Crystal & System & Method & Remark & Initial-state In 1s binding-energy shift (relative to its element's mean in the defect-free film) [eV] & Initial-state In 1s binding-energy shift (relative to the same atom without the defect) [eV] \\
\hline
amorphous mixed oxide of indium, gallium and zinc in the atomic proportions 2:1:3 & In atom (bonded to 5 O and 1 H; to 6 O without the defect; 2.28 Å from the defect) at an O vacancy holding one H (charge +1; as H on metal; the missing O was bonded to 2 In, 1 Ga and 1 Zn; nearest metals In at 2.1 Å, In at 2.3 Å, Ga at 2.3 Å, Zn at 3.0 Å and Zn at 3.4 Å) & r²SCAN & not checked against measurements; a learned potential made the glass; without the cell's charged background, about 0.2 eV higher per unit of positive charge; with the core hole its sign may differ & 0.48 & 0.28 \\